Simulation summary

Cr4HfW [F-43m], V_W (q = 0), 24-atom cell; r2SCAN meta-GGA; DOS near EF (about ±0.4 eV) 0.821 states/eV per atom